La2O2(SeO3) (No. 7) by r²SCAN -> ε_inf 3.67, ionic contribution to the dielectric constant 11.6, index of refraction 1.92, birefringence magnitude 0.048, optical reflectivity at photon energies below E_g 0.099, electronic polarizability volume 15.2 Å³ per formula unit
Zr2RuPdSb2 (No. 122) by HSE -> ε_inf 15.5, index of refraction 3.93, birefringence magnitude 0.026, optical reflectivity at photon energies below E_g 0.353, electronic polarizability volume 25.1 Å³ per formula unit
CrVO4-type InPO4 (Cmcm) by HSE -> ε_inf 2.95, index of refraction 1.72, birefringence magnitude 0.019, optical reflectivity at photon energies below E_g 0.070, electronic polarizability volume 6.85 Å³ per formula unit [experiment: refractive index = 1.623 (orthorhombic, greatest principal value)]
PtScF6 (No. 2) by r2SCAN and HSE06 -> ε_inf 2.64, ionic contribution to the dielectric constant 4.18, index of refraction 1.62, birefringence magnitude 0.089, optical reflectivity at photon energies below E_g 0.057, electronic polarizability volume 9.34 Å³ per formula unit
BaCr(PO4)2 (P-3) by r2SCAN+U and HSE06 -> ε_inf 3.68, ionic contribution to the dielectric constant 8.89, index of refraction 1.92, birefringence magnitude 0.085, optical reflectivity at photon energies below E_g 0.099, electronic polarizability volume 17.3 Å³ per formula unit
Mg2O(SO4) (No. 12) by HSE -> ε_inf 2.34, index of refraction 1.53, birefringence magnitude 0.025, optical reflectivity at photon energies below E_g 0.044, electronic polarizability volume 7.42 Å³ per formula unit
ThAl4C4 (No. 87) by HSE -> ε_inf 10.6, index of refraction 3.26, birefringence magnitude 0.147, optical reflectivity at photon energies below E_g 0.281, electronic polarizability volume 20.5 Å³ per formula unit
Li2SO4·H2O (P21) by r²SCAN -> ε_inf 2.19, ionic contribution to the dielectric constant 3.06, index of refraction 1.48, birefringence magnitude 0.031, optical reflectivity at photon energies below E_g 0.038, electronic polarizability volume 6.95 Å³ per formula unit [experiment: refractive index = 1.4743 (single crystal, at 667.8 nm, middle principal value, 298 K), size of the birefringence = 0.024 (single crystal, at 1064 nm)]
KYO2 (R-3m) by r²SCAN -> ε_inf 3.34, ionic contribution to the dielectric constant 9.80, index of refraction 1.83, birefringence magnitude 0.135, optical reflectivity at photon energies below E_g 0.086, electronic polarizability volume 6.70 Å³ per formula unit
TiNbSbO6 (P-1) by HSE -> ε_inf 5.38, index of refraction 2.32, birefringence magnitude 0.127, optical reflectivity at photon energies below E_g 0.158, electronic polarizability volume 15.7 Å³ per formula unit
Ba2Zn2SbAsF2 (P4mm) by HSE -> ε_inf 7.36, index of refraction 2.71, birefringence magnitude 0.751, optical reflectivity at photon energies below E_g 0.213, electronic polarizability volume 29.6 Å³ per formula unit
Sr2CuTeO6 (I4/m) by r2SCAN and HSE06 -> ε_inf 3.92, ionic contribution to the dielectric constant 10.4, index of refraction 1.98, birefringence magnitude 0.064, optical reflectivity at photon energies below E_g 0.108, electronic polarizability volume 14.8 Å³ per formula unit